DFT results

Task: estimate the optB88-vdW//r2SCAN+rVV10 result for the reaction [C5H9O2]* + HfCp(NMe2)3 → NMe2* + [C5H9O2]Hf(C5H5)(NMe2)2 (HfCp(NMe2)3 = (cyclopentadienyl)tris(dimethylamido)hafnium) at a full inhibitor layer of pivalic acid (bound by tBuCOOH + NH2* → C5H9O2* + NH3; 3.4 per nm²) on a-Si3N4 surface bearing 4.3 NH2 groups and 4.3 NH groups per nm² (cell footprint 1.16 nm²) (remark: not checked against measurements; from a constrained structure, not a true saddle; its edge-sharing tetrahedra may be unusually reactive; one patch of a glass that a learned potential made; other bonds change too; the slab has a lower form).
Answer: energy of the transition state with respect to the separated reactants 5.75 eV and activation energy E_a referenced to the adsorbed state 6.74 eV

Q: What does r2SCAN+rVV10 give for the reaction Ru(tmm)(CO)3 → Ru(tmm)(CO)2* + CO (Ru(tmm)(CO)3 = tricarbonyl(trimethylenemethane)ruthenium) at a full inhibitor layer of acetic acid (bound by AcOH + OH* → C2H3O2* + H2O; 3.4 per nm²), less one molecule per cell, on amorphous SiO2 with 4.1 OH per nm² (1.45 nm² cell) (remark: not checked against measurements; one patch of a glass that a learned potential made; the slab has a lower form)?
A: The energy of the transition state with respect to the separated reactants is 1.25 eV, the activation energy E_a referenced to the adsorbed state is 1.90 eV, the increase in TS energy caused by the inhibitor, relative to the uninhibited surface, each at its best site is 0.22 eV, the adsorbed-product state energy with respect to the isolated reactants is 1.03 eV and the overall reaction energy, separated reactants to separated products is 1.31 eV.

Q: What does rev-vdW-DF2//r2SCAN+rVV10 give for the reaction [C3H7O]* + HfCl4 → Cl* + [C3H7O]HfCl3 at a full inhibitor layer of isopropanol (bound by iPrOH → C3H7O* + ½ H2; 4.0 per nm²) on clean W(110) (cell footprint 1.48 nm²) (remark: not checked against measurements; a higher saddle may lie on the way; an unconfirmed saddle)?
A: The energy of the transition state with respect to the separated reactants is 0.98 eV and the activation energy E_a referenced to the adsorbed state is 1.31 eV.

Q: What does HSE06-D3(BJ)//r2SCAN+rVV10 give for the reaction O-[C3H9Si]* + MoCl5 → O-MoCl4* + [C3H9Si]Cl at a full inhibitor layer of (dimethylamino)trimethylsilane (bound by SiMe3(NMe2) + H* → SiC3H9* + C2H7N; 3.9 per nm²), less one molecule per cell, on amorphous Ta2O5 with 4.7 OH/nm² (cell footprint 1.27 nm²) (remark: not checked against measurements; one patch of a glass that a learned potential made; the slab has a lower form)?
A: The energy of the transition state with respect to the separated reactants is 1.99 eV, the activation energy E_a referenced to the adsorbed state is 2.67 eV, the adsorbed-product state energy with respect to the isolated reactants is 0.12 eV and the overall reaction energy, separated reactants to separated products is -0.39 eV.